Calculated properties

parallel bilayer of CdI2-type ZnCl2 sliding from AbC AbC to AbC BcA stacking, sites lettered from the bottom, anions in capitals
functional: optB86b-vdW
remark: not checked against measurements; this method probably binds layers somewhat too strongly
interlayer binding energy (in AbC AbC stacking): 16.97 meV/Å²
sliding barrier (out of AbC AbC stacking): 10.52 meV per unit cell
sliding barrier per area (out of AbC AbC stacking): 0.969 meV/Å²
sliding barrier (out of AbC BcA stacking): 9.40 meV per unit cell

Cl diffusion along the symmetric tilt grain boundary of hcp Ru with boundary plane (11-22) and tilt axis [1-100]
functional: r²SCAN
remark: this method missed its lab check
activation energy including any defect formation (along [1-100]): 3.66 eV
activation energy including any defect formation (along [11-2-3]): 2.97 eV
activation energy in the easiest direction minus the bulk's: -1.04 eV
activation energy in the easiest direction minus the bulk's, plus the segregation energy: -1.94 eV

intermediate formed when HO2⁻ oxidizes the Si-Si bond of the silicon model cluster SiF3-SiH(SiH3)2 in water, 3 further explicit waters, etchant at 1 mol/L, multistep oxidation; at this point: adduct
functional: B3LYP-D4/C-PCM
Si-Si distance (bond to the leaving group): 2.360 Å
Si-O distance (new bond): 1.770 Å
angle between the new bond and the bond to the leaving group: 86 degrees

GaN with dual cation substitution by Mg (16.7%) and Zr (16.7%) in the layered-hexagonal (h-BN-type) phase, layers held planar, clamped to the wurtzite phase's (0001) plane at -2% biaxial strain, one quasi-random Ga32Mg8Zr8N48 cell
functional: r2SCAN+rVV10
volume per cation site: 22.96 Å³
c/a ratio: 1.586
mean in-plane stress (positive if tensile): -27.5 GPa

product complex of the gas-phase protolysis Pt(CH3)3Cp + HBr → Pt(CH3)3Br + CpH, singlet
functional: PBE0-D3(BJ)//ωB97X-D3(BJ)
remark: not checked against measurements
enthalpy at 298 K relative to the separated reactants: -49.1 kJ/mol

dried non-crystalline SiO2 with strained, surface-exposed Si and free OH at an areal density of 1.4 nm⁻², N atom (bonded to 2 C and Si) of intact adsorbed SiH2(NEt2)2, coverage 0.69 per nm²
functional: PBEsol ΔSCF on r2SCAN+rVV10 geometries
remark: not checked against measurements; one small patch, and a learned potential made the glass; the surface is metastable, as it has a lower form; at best metastable, as a reacted form is lower
core-level N 1s binding-energy shift (relative to N bonded to 2 C and Si in gaseous SiH2(NEt2)2): 1.06 eV

amorphous InZnO_x (In/Zn = 1/1), O atom (bonded to 3 In and 1 Zn; 2.86 Å from the defect) at an O vacancy holding two H (charge 0; as two H on metals; the missing O was bonded to 3 In; nearest metals In at 1.9 Å, In at 2.3 Å, In at 2.4 Å, Zn at 3.2 Å and Zn at 3.3 Å)
functional: r²SCAN
remark: not checked against measurements; a learned potential made the glass; includes a lasting rearrangement of the glass; with the core hole its sign may differ
initial-state O 1s binding-energy shift (relative to its element's mean in the defect-free film): 0.05 eV
initial-state O 1s binding-energy shift (relative to the same atom without the defect): -0.41 eV

gaseous PbF, name: lead monofluoride
functional: binary-encounter-Bethe (BEB) theory on G0W0 levels//ωB97X-D3(BJ)
remark: not checked against measurements; too low, as an outer core shell is left out
total electron-impact ionization cross section at 50 eV: 5.52 Å²
total electron-impact ionization cross section at 70 eV: 5.63 Å²
total electron-impact ionization cross section at 100 eV: 5.37 Å²
total electron-impact ionization cross section at 200 eV: 4.23 Å²
total electron-impact ionization cross section at 500 eV: 2.50 Å²
total electron-impact ionization cross section at 1000 eV: 1.52 Å²

adsorbed SiHI2 on iPr-dad-precovered (0.6 nm⁻²) Ni/Si-terminated NiSi(111), 1.54 nm² cell, iPr-dad: 1,4-diisopropyl-1,4-diazabutadiene
functional: optB88-vdW//rev-vdW-DF2
remark: the same calculation in rev-vdW-DF2 missed its lab check on clean surfaces; an adsorbed state may be short-lived; the clean surface's cell may differ in width
change in adsorption energy from the clean surface (positive if weaker): -0.11 eV

CH3CHI adsorbed on Ir(111) already carrying 4.8 I adatoms per square nanometre, 1.03 nm² cell
functional: r2SCAN+rVV10//rev-vdW-DF2
remark: the same calculation in rev-vdW-DF2 missed its lab check on clean surfaces; an adsorbed state may be short-lived
formation energy (against CH4(g), HI(g) and H2(g)): 1.34 eV

the reactant complex of the gas-phase protolysis PtF6 + (CH3)3CNH2 → Pt((CH3)3CNH)F5 + HF, triplet
functional: PW6B95-D3(BJ)//ωB97X-D3(BJ)
remark: not checked against measurements; strong spin-orbit coupling is left out
enthalpy at 298 K relative to the separated reactants: -234.6 kJ/mol

baddeleyite (zirconia), Se on the O site (Se_O), charge +3, spin 1/2, on the O site with 3 Zr at a mean 2.09 Å, about C1 symmetry, nucleus: O with 1 Se at 1.90 Å and 3 Zr at 2.23 to 2.26 Å, 1.9 Å from the atom with the most spin
functional: DD-PBE0 on HSE06 geometries
remark: this charge is never the stable one
isotropic ¹⁷O hyperfine coupling a: -20.9 MHz
axial ¹⁷O hyperfine coupling b (A∥ = a + 2b): -15.5 MHz
quadrupole coupling eQVzz/h of ¹⁷O: -6.22 MHz
net spin on the atom (in its Voronoi cell): 0.085 electrons

monoclinic gallium oxide, S–H complex (S_O–H_i), on the O site with 3 Ga neighbours at a mean 1.91 Å, net spin 0 μB at charge +3 and 1 μB at charge +2
functional: DD-r2SCAN
remark: a lower electronic state was found; one charge is never the lowest (negative U); the pair isn't bound at some charges; from an extrapolated curve; such values missed their lab check
relaxation energy (charge +2, from the geometry of charge +3): 2.81 eV

amorphous InGaZnO4 quenched at 270 K/ps, Zn atom (neighbours O at 1.94, 2.07 and 2.08 Å; nearest metal In at 2.82 Å; 1.66 Å from the defect) with the most spin in its sphere at an O vacancy with one H 3.0 Å away (charge 0; as H on metal; the missing O was bonded to 1 In, 1 Ga and 1 Zn; the metals nearest to the vacant site are Zn at 1.7 Å, In at 2.1 Å, Ga at 2.5 Å, Zn at 3.2 Å and Zn at 3.5 Å)
functional: LAK on r2SCAN geometries
remark: a learned potential made the glass; this form is never the stable one in HSE06
net s spin on the atom (in its PAW sphere): 0.093 electrons
net p spin on the atom (in its PAW sphere): 0.065 electrons
net d spin on the atom (in its PAW sphere): -0.002 electrons

intergranular palladium diffusion along the Σ3(111)[1-10] symmetrical tilt boundary in fcc copper
functional: GGA-PBEsol
remark: the same calculation in r2SCAN missed its lab check
energy of the substitutional Pd above the most stable state of Pd there: 0.00 eV
energy of the pair of substitutional Pd and a vacancy on Cu sites above the most stable state of Pd there: 1.24 eV

Mo(CH3)Cl3* + H* -> MoCl3* + CH4* on Mo (111)
functional: rev-vdW-DF2
remark: this method puts whole depositions too far uphill
reaction energy (each species adsorbed separately): -0.22 eV